Mo3Si4 (I4/mmm), neutral Mo vacancy (14-fold site), 35-atom cell, Si-rich by DFT-PBEsol → E$_{form}$ 2.15 eV
Be$_{12}$W (I4/mmm, #139), neutral $\mathrm{V_{W}}$ center, 52-atom cell, Be-rich by PET-OMAD-S (machine-learned potential) → E$_{form}$ 1.49 eV
ordered GeSb$_2$S$_{1.5}$Te$_{2.5}$ (Cm, #8), neutral $\mathrm{V_{Te}}$ center (site 4 of 5), 42-atom cell, from the pure elements by DFT-HSE06 (remark: doubtful: it includes the strain energy of another functional's geometry) → E$_{form}$ 1.19 eV
InPd$_2$SiSr (P4/nmm, #129), neutral $\mathrm{Pd_{In}}$ center, 30-atom cell, from the pure elements by PET-OMat-S (machine-learned potential) → E$_{form}$ -0.01 eV
AgCa$_3$Mg$_2$ (P4/mmm, #123), neutral $\mathrm{Mg_{Ag}}$ center, 24-atom cell, from the pure elements by DFT-HSE06 (remark: doubtful: it includes the strain energy of another functional's geometry) → E$_{form}$ 0.55 eV
F$_2$O$_6$P$_2$Zr, neutral $\mathrm{V_{F}}$ center in a sheet, 33-atom cell, from the pure elements by DFT-HSE06 → E$_{form}$ 5.43 eV
In$_3$N$_8$Sc$_4$Y (Pm, #6), neutral $\mathrm{Y_{In}}$ center (site 2 of 3), 32-atom cell, from the pure elements by vdW-DF3-opt2 (remark: doubtful: it includes the strain energy of another functional's geometry) → E$_{form}$ -4.22 eV
Hf$_2$S$_{10}$TaZr$_2$ (P-3m1, #164), neutral $\mathrm{O_{i}}$ center, 45-atom cell, from the pure elements by DFT-r2SCAN (remark: doubtful: it includes the strain energy of another functional's geometry) → E$_{form}$ -0.65 eV
Ga$_4$N$_3$P (Pmn2$_1$, #31), neutral $\mathrm{Li_{i}}$ center, 32-atom cell, from the pure elements by r2SCAN+rVV10 (remark: doubtful: it includes the strain energy of another functional's geometry) → E$_{form}$ 1.57 eV
BiPd$_{14}$Zr (P4/mmm, #123), neutral $\mathrm{V_{Pd}}$ center (site 2 of 5), 32-atom cell, from the pure elements by DFT-PBEsol → E$_{form}$ 1.27 eV
AlCu$_7$ (Fm-3m, #225), neutral $\mathrm{V_{Cu}}$ center (next to 2 Al and 10 Cu), 32-atom cell, Cu-rich by DFT (LDA) (remark: doubtful: it includes the strain energy of another functional's geometry) → E$_{form}$ 1.35 eV
Ca$_4$SSb$_2$ (I-42d, #122), neutral $\mathrm{Ca_{i}}$ center, 28-atom cell, from the pure elements by MACE-MPA-0 (machine-learned potential) → E$_{form}$ 2.33 eV
Mg$_3$S$_2$Se$_5$Zn$_4$ (R3m, #160), neutral $\mathrm{S_{i}}$ center, 42-atom cell, from the pure elements by MACE-MPA-0 (machine-learned potential) → E$_{form}$ 1.20 eV
InGa5Sb6 (R3), neutral Ga interstitial, 24-atom cell, from the pure elements by DFT-r2SCAN (remark: doubtful) → E$_{form}$ 1.78 eV
WMnFeAl (F-43m), neutral Al vacancy, 32-atom cell, from the pure elements by DFT-PBEsol → E$_{form}$ 4.40 eV
In8P4As3Sb (Cm), neutral In vacancy (site 6 of 8), 32-atom cell, from the pure elements by DFT-HSE06 (remark: doubtful: it includes the strain energy of another functional's geometry) → E$_{form}$ 4.48 eV
Fe$_2$GaO$_9$Sr$_3$ (P-3m1, #164), neutral $\mathrm{V_{Sr}}$ center (site 1 of 2), 45-atom cell, from the pure elements by r2SCAN+rVV10 → E$_{form}$ 9.62 eV
AlSr (Cmcm, #63), neutral $\mathrm{Al_{Sr}}$ center, 32-atom cell, Al-rich by r2SCAN+SOC (remark: doubtful: it includes the strain energy of another functional's geometry) → E$_{form}$ -0.19 eV
Sn2Pt2S5Se3 (Pm), neutral Se vacancy (site 2 of 3), 24-atom cell, from the pure elements by vdW-DF (remark: doubtful: it includes the strain energy of another functional's geometry) → E$_{form}$ 1.50 eV
TiTa5Nb2 (I4/mmm), neutral Nb-on-Ta antisite (next to 8 Ta), 32-atom cell, from the pure elements by DFT-r2SCAN → E$_{form}$ -0.04 eV
Ni$_2$Pd$_{13}$ (P-1, #2), neutral $\mathrm{Pd_{Ni}}$ center, 30-atom cell, Ni-rich by r2SCAN+rVV10 (remark: doubtful: it includes the strain energy of another functional's geometry) → E$_{form}$ -0.08 eV
ordered In$_{0.375}$Ga$_{0.625}$Te$_{0.5}$Se$_{0.5}$ (Pm, #6), neutral $\mathrm{In_{Ga}}$ center (next to 1 Ga and 3 Se), 32-atom cell, from the pure elements by PET-MAD-S 1.6+D3(BJ) (machine-learned potential) → E$_{form}$ -0.05 eV
Ag$_7$Al (Fm-3m, #225), neutral $\mathrm{Al_{i}}$ center, 32-atom cell, Al-rich by TM (remark: doubtful: it includes the strain energy of another functional's geometry) → E$_{form}$ 1.67 eV
BaMg$_2$S$_3$ (Immm, #71), neutral $\mathrm{V_{Ba}}$ center, 30-atom cell, from the pure elements by MACE-MPA-0 (machine-learned potential) → E$_{form}$ 5.55 eV
Ga$_3$In$_4$Sb$_7$ (Cm, #8), neutral $\mathrm{Sb_{Ga}}$ center (site 1 of 3), 42-atom cell, from the pure elements by r2SCAN+rVV10 (remark: doubtful: it includes the strain energy of another functional's geometry) → E$_{form}$ 1.37 eV
BiInOSc$_4$ (P2$_1$/m, #11), neutral $\mathrm{V_{O}}$ center, 28-atom cell, from the pure elements by MACE-MPA-0 (machine-learned potential) → E$_{form}$ 6.21 eV
Al$_{12}$RhRu (Amm2, #38), neutral $\mathrm{B_{i}}$ center, 28-atom cell, from the pure elements by DFT-PBEsol → E$_{form}$ 1.21 eV
ordered Ta$_{0.5}$Nb$_{1.5}$O$_5$ (P1, #1), neutral $\mathrm{Ta_{Nb}}$ center (site 3 of 3), 28-atom cell, from the pure elements by r2SCAN+rVV10 → E$_{form}$ -0.63 eV
BaMnO3 (R3m), neutral O vacancy (site 1 of 3), 30-atom cell, from the pure elements by DFT-HSE06 (remark: doubtful: it includes the strain energy of another functional's geometry) → E$_{form}$ 2.33 eV
AuInNiSn (P3m1, #156), neutral $\mathrm{V_{Ni}}$ center (next to 2 Au and 6 Sn), 36-atom cell, from the pure elements by DFT-PBEsol → E$_{form}$ 0.91 eV
La$_2$PdPt$_3$Sn$_2$ (P3m1, #156), neutral $\mathrm{V_{Pd}}$ center, 32-atom cell, from the pure elements by rSCAN (remark: doubtful: it includes the strain energy of another functional's geometry) → E$_{form}$ 0.88 eV
Rh$_2$RuSc$_4$Sn (R-3m, #166), neutral $\mathrm{Sc_{Ru}}$ center, 32-atom cell, from the pure elements by DFT-PBEsol → E$_{form}$ 2.16 eV